According to transition-state theory on rev-vdW-DF2//r²SCAN+rVV10, the reaction RuO4 → RuO3* + O* at a full inhibitor layer of trimethoxy(propyl)silane (bound by Si(nPr)(OMe)3 → SiC5H13O2* + CH3O*; 1.7 per nm²) on bare TiN(100) (1.78 nm² cell, gas at 10 Pa) (remark: not checked against measurements; an unconfirmed saddle; other bonds change too; with estimated vibrations) has a log10 of the reverse rate constant in s⁻¹ (250 °C) of 9.7 and a log10 of the reaction probability per collision (250 °C) of 0.0. At the transition-state theory on rev-vdW-DF2//r²SCAN+rVV10 level, the reaction Ru(EtCp)2 → C14H17Ru* + H* (by C-H scission; Ru(EtCp)2 = bis(ethylcyclopentadienyl)ruthenium) at a full inhibitor layer of 2,2,6,6-tetramethyl-3,5-heptanedione (enol) (bound by Hthd → C11H19O2* + ½ H2; 1.3 per nm²), less one molecule per cell, on clean Cu(111) surface (1.48 nm² cell, gas at 10 Pa) (remark: not checked against measurements; an unconfirmed saddle; no path to this product was searched; the inhibitors move aside, over an unknown barrier; with estimated vibrations) shows a log10 of the reverse rate constant in s⁻¹ (250 °C) of 1.3. At the transition-state theory on optB88-vdW//r²SCAN+rVV10 level, the reaction O-H* + RuO4 → O-RuO3(OH)* on amorphous HfO2 with 6.7 OH per 100 Å² of surface (1.19 nm² cell, gas at 10 Pa) (remark: r2SCAN+rVV10 missed its lab check on sticking probabilities; one patch of a glass that a learned potential made) shows a log10 of the reverse rate constant in s⁻¹ (250 °C) of 9.6. According to transition-state theory on optB88-vdW//r²SCAN+rVV10, the reaction O-H* + GaCl3 → O-GaCl2* + HCl on amorphous Al2O3 with 7.2 OH per nm² (1.11 nm² cell, gas at 10 Pa) (remark: r2SCAN+rVV10 missed its lab check on sticking probabilities; one patch of a glass that a learned potential made; other bonds change too; the saddle covers only part of the step; the slab has a lower form; with estimated vibrations) has a log10 of the reverse rate constant in s⁻¹ (250 °C) of 9.8 and a log10 of the reaction probability per collision (250 °C) of -0.1.